First-principles data

α-cristobalite SiO2(101) with 4.9 single silanols per nm², band of the antisymmetric deformation of CH3 bonded to C (mixed with the scissor of CH2 bonded to two C; 2 modes per cell) at the reacting site after the step O-H* + Si(nPr)Cl3 → O-Si(nPr)Cl2* + HCl, 1.6 nm² cell | DFT (PBEsol) (remark: not checked against measurements; the product may have lower forms) | infrared intensity (per cell, field normal to the surface): 8.5 km/mol
a-InGaZnO4 (low density, 4.75 g/cc), Zn atom (bonded to 4 O; 3.95 Å from the defect) at an O vacancy holding one H (charge +1; as H on metal; the missing O was bonded to 2 In and 1 Ga; nearest metals Ga at 1.9 Å, In at 2.4 Å, In at 2.9 Å, Zn at 3.3 Å and Zn at 4.0 Å) | r2SCAN meta-GGA (remark: not checked against measurements; a learned potential made the glass; without the cell's charged background, about 0.2 eV higher per unit of positive charge; with the core hole its sign may differ) | initial-state Zn 1s binding-energy shift (relative to its element's mean in the defect-free film): -0.04 eV | initial-state Zn 1s binding-energy shift (relative to the same atom without the defect): 0.04 eV
Co/Ru(0001) (single adatom) | transition-state theory on r2SCAN+rVV10 (remark: this method missed its lab check on barriers) | rate per path of hopping in the easiest direction (25 °C): 1.7e+09 s⁻¹ | rate per path of hopping in the easiest direction (100 °C): 7.6e+09 s⁻¹ | rate per path of hopping in the easiest direction (250 °C): 4.1e+10 s⁻¹ | rate per path of hopping in the easiest direction (400 °C): 1e+11 s⁻¹
Al1 Cu1 (C2/m), substitutional Cl (Cl_Cu) in the off-centre configuration, Cu sublattice 4i, first neighbor Al, first-neighbor distance 2.38 Å, cell choice β = 125° | RPBE (remark: not checked against measurements; a host atom left its site as it relaxed) | formation energy relative to that of Cl's most stable site (extreme Cu-rich limit, where a native defect costs no energy): 0.14 eV | formation energy relative to that of Cl's most stable site (extreme Al-rich limit, where a native defect costs no energy): 0.00 eV | formation energy relative to that of Cl's most stable site (chemical potentials midway between their two extremes): 0.00 eV
gaseous BH2(SiMe3), name: (trimethylsilyl)borane | ωB97M-V//ωB97X-D3(BJ) (remark: not checked against measurements) | vertical ionization energy: 9.73 eV | adiabatic ionization energy (the cation is rearranged): 8.27 eV | vertical electron affinity: 0.34 eV | adiabatic electron affinity: 0.63 eV | anion vertical detachment energy: 0.77 eV
bare Mo(110) surface, reaction [C2H5O]* + Mo(CO)6 → [C2H5O]Mo(CO)5* + CO at a full inhibitor layer of ethanol (bound by EtOH → C2H5O* + ½ H2; 5.9 per nm²), 1.54 nm² supercell, gas pressure 10 Pa | transition-state theory on optB88-vdW//r2SCAN+rVV10 (remark: not checked against measurements; from a constrained structure, not a true saddle; the top may be a constrained point on the way into the layer; with estimated vibrations) | Arrhenius activation energy of the reaction from the adsorbed state (250 °C): 2.03 eV | log10 of the rate constant of the reaction from the adsorbed state in s⁻¹ (250 °C): -10.2 | log10 of the reverse rate constant in s⁻¹ (250 °C): -6.7 | log10 of the reaction probability per collision (250 °C): -22.2
fluorinated wurtzite ZnO (10-10) surface with an F coverage of 11.9 nm⁻², reaction ZnBr2* → Zn vacancy + ZnBr2(g) at a top Zn atom (originally bonded to 4 F and 1 O), periodic surface cell, 1.34 nm² in area | ωB97M-V//r2SCAN+rVV10 (remark: not checked against measurements; a state may be metastable; the surface is metastable, as it has a lower form) | desorption energy of the etch product: 2.28 eV
reaction Al(C2H5)2(dmap)* → Al(C2H5)(dmap)* + C2H5* on Al/Ni-terminated NiAl(110), dmap: 1-dimethylamino-2-propoxide | harmonic transition-state theory on RPBE//rev-vdW-DF2 (remark: the reactant is unbound in this method, so this means little) | log10 of the forward rate constant in s⁻¹ (200 °C): 8.9 | log10 of the forward rate constant in s⁻¹ (300 °C): 9.5 | log10 of the forward rate constant in s⁻¹ (400 °C): 10.0
electron-impact ion-pair formation from gas-phase AlCl3(CO) giving AlCl2(CO)⁺ and Cl⁻ | B2GP-PLYP-D3(BJ)//ωB97X-D3(BJ) (remark: not checked against measurements) | thermochemical threshold energy at 0 K: 8.52 eV
a-WO3 with 4.1 OH/nm² (W native oxide model), inhibitor layer of bis(dimethylamino)dimethylsilane (bound by SiMe2(NMe2)2 + 2 H* → SiC4H13N* + C2H7N), 1.46 nm² of surface per supercell | ωB97M-V//r2SCAN+rVV10 (remark: r2SCAN+rVV10 missed its lab check on layers' densities and losses; one patch of a glass that a learned potential made; the first product reacted further) | saturation coverage (until sites run out or further molecules gain over 1.1 eV less than the first): 2.0 molecules per nm²
m-hafnium oxide, hafnium-site silicon adjacent to oxygen-site nitrogen (SiHf–NO), charge +3, at a 3-fold site of O, C1 symmetry, atom: the defect's Si, with 4 O and 1 N as neighbours | r2SCAN meta-GGA | on-site force constant (stiffest axis, with all other atoms held): 37.5 eV/Å² | on-site force constant (middle axis, with all other atoms held): 30.0 eV/Å² | on-site force constant (softest axis, with all other atoms held): 24.0 eV/Å²
N-doped Cu(100) (one substitutional N in the topmost layer), off-site relaxation of N | BEEF-vdW on rescaled rev-vdW-DF2 geometries (remark: the same calculation in rev-vdW-DF2 missed its lab check on pure metals) | substitution energy (N taken from gaseous NH3 minus 3/2 H2, Cu returned to solid Cu): 2.33 eV | segregation energy (from the like site 5.4 Å deep, negative if this site is favored): -1.24 eV
removal of one fluorine atom from an isolated CHFBr2 molecule to leave CHBr2 | B2GP-PLYP-D3(BJ)//ωB97X-D3(BJ) (remark: not checked against measurements) | bond dissociation energy at 0 K: 4.50 eV
silicon carbide (P63mc), C knock-on, single 29.7 eV recoil event, 4H structure, one of the nonequivalent lattice sites, 4-fold coordinated by Si, 192-atom simulation cell, T = 0 K, initial velocity along [0.59 -1 0.41 -0.04] at 34° to a nearest-neighbor direction, aimed 0.4 Å wide of the C atom 3.0 Å ahead | r2SCAN molecular dynamics | kinetic energy of the struck atom (at 23.71 fs): 4.21 eV | kinetic energy of the struck atom (at 36.92 fs): 1.88 eV | kinetic energy of the struck atom (at 53.53 fs): 0.86 eV | kinetic energy of the struck atom (at 81.2 fs): 0.84 eV | kinetic energy of the struck atom (at 122.01 fs): 0.07 eV | kinetic energy of the struck atom (at 180.84 fs): 0.38 eV
SiBr3N(CH3)2* → SiBr2N(CH3)2* + Br* on the Si-terminated tetragonal MoSi2(112) surface | rev-vdW-DF2 (remark: not checked against measurements) | reaction energy (each species adsorbed separately): -1.57 eV
amorphous In-Ga-Zn-O (In:Ga:Zn = 4:1:1), O atom (bonded to 4 In; 3.41 Å from the defect) at an O vacancy (charge +2; the missing O was bonded to 4 In; nearest metals In at 2.3 Å, In at 2.3 Å, In at 2.5 Å, In at 2.6 Å and Ga at 3.7 Å) | LAK on r2SCAN geometries (remark: such values missed their lab check; a learned potential made the glass) | quadrupole coupling C_Q of ¹⁷O: -2.35 MHz
an adlayer of atomic H on Sc/Si-terminated ScSi(010) (axes c < a < b), 1.16 nm² cell | harmonic free energies on r2SCAN+rVV10//rev-vdW-DF2 (remark: not checked against measurements; rough, and ignores reactions) | equilibrium coverage (200 °C, under 10 Pa of H2): 0.0 per nm² | equilibrium coverage (300 °C, under 10 Pa of H2): 0.0 per nm² | equilibrium coverage (400 °C, under 10 Pa of H2): 0.0 per nm²
the gas-phase dissociative ionization e⁻ + GeMeBr2 → GeBr2⁺ + CH3 + 2 e⁻ | CCSD(T)//ωB97X-D3(BJ) (remark: not checked against measurements) | thermochemical threshold energy at 0 K: 10.96 eV
gaseous NbF5(CO)⁺, doublet, rearranged, cation of: carbonylpentafluoroniobium | ωB97X-D3(BJ) | Hirshfeld charge on the Nb atom: 1.32 e | least positive Hirshfeld charge on one F atom: -0.14 e | most positive Hirshfeld charge on one F atom: -0.04 e | Hirshfeld spin population on the Nb atom: 0.01 | lowest Hirshfeld spin population on one F atom: 0.00 | highest Hirshfeld spin population on one F atom: 0.21
(01-12) surface of α-AlF3 at its pentacoordinate site, top Al atom (originally bonded to 5 F) carrying 3 H (the surface has 3 F fewer), periodic surface cell, 1.92 nm² in area | r2SCAN+rVV10 | Bader charge of the Al atom: 2.50 e | total Bader charge of the ligands: -2.33 e | outward displacement of the Al atom: -0.13 Å | length of the Al atom's shortest bond to the surface: 1.78 Å | number of the Al atom's remaining bonds to the surface: 2
a free-standing (100) film of 6 cation layers cut from polar orthorhombic (Pca21) Hf0.5Zr0.5O2, polar axis c, Hf and Zr in alternate planes, with 2 HCl taken up on each face per 26 Å² cell | one-shot HSE06 on r2SCAN+rVV10 orbitals and geometries (remark: not checked against measurements; sensitive to the arrangement of H; the k-mesh can miss a band edge) | ionisation energy (polarization's positive face): 8.40 eV | ionisation energy (polarization's negative face): 8.63 eV | electron affinity (polarization's positive face): 3.73 eV | electron affinity (polarization's negative face): 3.97 eV | theoretical band gap (counting any surface states): 4.66 eV
P42/nmc tetragonal ZrO2 containing 12.5% titanium on the metal sites, ε_xx = ε_yy = 0% referred to the polar phase's (111) plane, this phase's own lowest-energy orientation, one SQS realization, Zr28Ti4O64 | DFT-LDA (remark: not checked against measurements) | shortest edge of the pseudocubic cell: 5.004 Å | middle edge of the pseudocubic cell: 5.014 Å | longest edge of the pseudocubic cell: 5.159 Å
Si (Fd-3m) substitutionally doped with 1.5×10²¹ cm⁻³ Te (3.12 at.%), periodic dopants in charge state q = 0, undoped lattice parameters from r2SCAN, w/o SOC | LAK on r2SCAN geometries (remark: the same calculation in HSE06 missed its lab check) | theoretical change in the band gap on doping (between the host-like band edges): -0.172 eV
Si(110) covered with hydrogen except at the reacting site, band of the Si-H stretch of SiH bonded to three Si (3 modes per cell) at the reacting site after the step BH3(g) → BH2* + H* (at two bonded surface atoms (bare Si and bare Si)), computational cell 1.3 nm² in area | rev-vdW-DF2 (remark: the product may have lower forms) | mean length of the stretching bonds: 1.505 Å